Compound & Space group & Theory & Bulk elastic modulus [GPa] & experiment \\
\hline
ordered Cd$_{0.8}$Zn$_{0.2}$Te & No. 82 & r2SCAN & 42 & - \\
Cu$_3$ScS$_3$ & No. 148 & r2SCAN & 89 & - \\
macedonite (PbTiO$_3$) & - & PBEsol & 72 & bulk modulus 82.4 GPa (tetragonal perovskite, Birch-Murnaghan fit, K0' assumed 4.0, X-ray diffraction compression) \\
Tb$_2$Rh$_6$Si & No. 225 & r2SCAN & 178 & - \\
LiSr$_3$Cd & No. 63 & r2SCAN+rVV10 & 18 & - \\
Pd13Ge2 & P-1 & r2SCAN+rVV10 & 179 & - \\
clinoenstatite (MgSiO$_3$) & No. 14 & r2SCAN & 116 & bulk modulus 111 GPa (clinoenstatite P21/c) \\
YbNi4P2 & P42/mnm & r2SCAN & 175 & - \\
Ti$_4$CO & No. 74 & r2SCAN & 169 & - \\
RbMg$_4$P$_3$ & No. 166 & r2SCAN+rVV10 & 45 & - \\
ZrFe$_3$Ge$_2$ & No. 11 & r2SCAN & 133 & - \\
Cs$_2$Hf(BO$_3$)$_2$ & No. 166 & r2SCAN & 45 & - \\